Calculated properties

Task: estimate the transition-state theory on r²SCAN+rVV10 result for the reaction Ru(C5H5)* + H2 → RuH(C5H5)* + H* (with that H on an atom that held the fragment) on amorphous SiO2 with 4.1 OH per nm², carrying the product of O-H* + RuCp2 → O-Ru(C5H5)* + CpH (A = 1.45 nm², P = 10 Pa) (remark: not checked against measurements; one patch of a glass that a learned potential made; the precursor's own reaction is doubtful; the product can fall back, so it assumes a further step that takes 1 s; the slab has a lower form).
Answer: log₁₀ of the net reaction rate per surface site (s⁻¹) at 150 °C, side reactions ignored -16.5, log₁₀ of the net reaction rate per surface site (s⁻¹) at 250 °C, side reactions ignored -15.4, log₁₀ of the net reaction rate per surface site (s⁻¹) at 350 °C, side reactions ignored -14.7 and log₁₀ of the net reaction rate per surface site (s⁻¹) at 450 °C, side reactions ignored -14.1